Calculated properties

When interstitial Ru in diamond cubic Si [Fd-3m] (neutral, 2 unpaired electrons, 1e20 defects/cm³) is calculated with PBEsol (partly with r2SCAN force constants) + T-matrix and Boltzmann transport (remark: the same calculation in r2SCAN missed its lab check; leaves out scattering by the defect's spin or reorientation; from a small supercell, whose images affect the defect strongly), the mean phonon-defect scattering rate (1 THz) is 0.56 ns⁻¹, the mean phonon-defect scattering rate (1.5 THz) is 4.1 ns⁻¹, the mean phonon-defect scattering rate (2 THz) is 24 ns⁻¹, the mean phonon-defect scattering rate (3 THz) is 190 ns⁻¹, the mean phonon-defect scattering rate (4 THz) is 120 ns⁻¹ and the mean phonon-defect scattering rate (6 THz) is 96 ns⁻¹.
We ran r2SCAN with half a core hole on an O atom (of a hydroxyl; neighbours Zn at 1.92 Å (which has 4 O), Zn at 2.08 Å (5 O), Zn at 2.09 Å (4 O); H at 1.003 Å; 1.0 Å from the defect) at interstitial H (charge +1; as a hydroxyl; nearest metals Zn at 2.5 Å, Zn at 2.6 Å, Zn at 2.6 Å, Zn at 2.7 Å and Zn at 2.7 Å) in amorphous Ga-Zn mixed oxide with a molar Ga-to-Zn ratio of 1:5 (remark: such values missed their lab check; a learned potential made the glass; includes a lasting rearrangement of the glass) and found that its shift of the onset of the O K-edge absorption (relative to the same atom without the defect) is 1.75 eV and its shift of the centroid of the O K-edge absorption (relative to the same atom without the defect) is 1.32 eV.
When Te-doped BAs (F-43m, 6.25% of As sites substituted, 2.3×10²¹ cm⁻³) (without spin-orbit coupling, periodic arrangement of neutral dopant atoms, undoped bulk r2SCAN cell dimensions) is calculated with LAK on r2SCAN geometries (remark: not checked against measurements), the Fermi level above the conduction band edge (undoped host with as many electrons in jellium) is 0.437 eV.
When an ordered monolayer of the amine C12H27N (R-NH2 → RNH2*, R = dodecyl) on bare Nb(110) substrate (4.34 molecules/nm², 1 per cell) is calculated with optB88-vdW on rev-vdW-DF2 geometries (remark: not checked against measurements), the reaction energy per molecule (from the uncoated surface and the gas, negative if favourable) is -2.24 eV.
When a shorted capacitor of wurtzite Al0.67Sc0.33N (0001) between Mo(110) electrodes (8 cation planes thick, ordered alloy with zigzag chains of the rarer cation, bcc Mo strained to fit the film, single domain, with In in place of all the outermost cations at its top interface, polarized away from the top interface) is calculated with PBEsol with a finer k-mesh on r2SCAN+rVV10 geometries (remark: the same calculation in HSE06 missed its lab check; an interface reacted), the electron barrier (interface that the polarization points away from) is 1.19 eV, the electron barrier (interface that the polarization points toward) is 1.09 eV, the hole barrier (interface that the polarization points away from) is 1.52 eV and the hole barrier (interface that the polarization points toward) is 1.62 eV.
We ran r2SCAN molecular dynamics on a recoiling O atom in InGaZnO4 (layered, Ga/Zn-ordered structure, axes b < a < c, bonded to 1 Ga and 3 In, 182-atom cell at 0 K, kicked along [1 -0.25 -0.31], 65° from pointing at a bonded neighbour, on a line that passes 0.7 Å from the O atom 4.5 Å ahead, one trajectory after a recoil of 13.1 eV) (remark: may be off, as a trajectory didn't conserve energy well) and found that its kinetic energy of the struck atom (at 314.15 fs) is 0.31 eV.
We ran LAK on r2SCAN geometries on Zn2SnO4 (P4122) with Mo on 25% of the Sn sites (3.1×10²¹ cm⁻³) (periodic array of neutral dopants, at the undoped r2SCAN lattice, no spin-orbit coupling) (remark: not checked against measurements) and found that its shift of the valence band edge on doping (aligned at the host's cores) is -0.020 eV, its spectral weight kept by the valence band edge is 94 %, its share of the valence band edge on Mo is 0.5 %, its spin splitting of the valence band edge (minority minus majority) is 0.028 eV, its shift of the conduction band edge on doping (aligned at the host's cores) is 0.276 eV and its spectral weight kept by the conduction band edge is 63 %.
When the reaction Sn(NH3)* + NH3(g) → Sn(NH3)2* at a top Sn atom (originally bonded to 6 F) on SnF4(001) (1.65 nm² cell) is calculated with RPBE//r2SCAN+rVV10 (remark: not checked against measurements), the reaction energy of the ligand's uptake is -0.69 eV.
When H in place of one Al atom in the top plane of the Al-terminated NiAl(100) surface (H sits at the side of the vacancy, whose formation is included) is calculated with r2SCAN+rVV10 on rescaled rev-vdW-DF2 geometries (remark: the same calculation in rev-vdW-DF2 missed its lab check on pure metals; the clean slab may be magnetic; metastable, as the impurity lies lower away from the site), the substitution energy (H taken from gaseous ½ H2, Al returned to solid Al) is 0.83 eV.
We ran PBEsol on rescaled r2SCAN geometries on the bound Ar–vacancy pair, with the vacancy on the Al site, in Al₃Ni₂ [P3̄m1] (the lowest of the inequivalent Al sites, Ar next to 5 Al and 2 Ni, host Ni displaced off the lattice sites, including the vacancy's formation, Ar taken from Ar gas, removed Al referred to the pure element) (remark: not checked against measurements) and found that its solution energy (without zero-point energy) is 6.06 eV and its solution energy (with zero-point energy from r2SCAN) is 6.09 eV.
We ran r²SCAN on a fluorine interstitial neighboring a magnesium substitutional on silicon in 4H-SiC (4H polytype, charge 0, Cs symmetry, local vibrational mode: the 4th highest of 6, mostly of atoms other than the defect's F and Mg, in a phonon gap) and found that its share of the mode's kinetic energy (on a C 2.02 Å from the defect's Mg) is 0.31, its share of the mode's kinetic energy (on a C 2.01 Å from the defect's Mg) is 0.23, its share of the mode's kinetic energy (on a C 2.29 Å from the defect's Mg) is 0.09, its share of the mode's kinetic energy (on a Si 2.55 Å from the defect's Mg, the higher in share of 2 such) is 0.04, its share of the mode's kinetic energy (on the defect's Mg) is 0.04 and its share of the mode's kinetic energy (on a Si 2.55 Å from the defect's Mg, the lower in share of 2 such) is 0.03.
When a copper interstitial neighboring a magnesium substitutional on aluminum in corundum (Al₂O₃) (charge +1, spin 1/2, about C1 symmetry, nucleus: Cu with 6 O at 1.94 to 2.09 Å, 1 Mg at 2.20 Å and 1 Al at 2.26 Å, part of the defect and with the most spin) is calculated with r2SCAN on HSE06 geometries (remark: not checked against measurements), the quadrupole coupling eQVzz/h of ⁶³Cu is 110 MHz.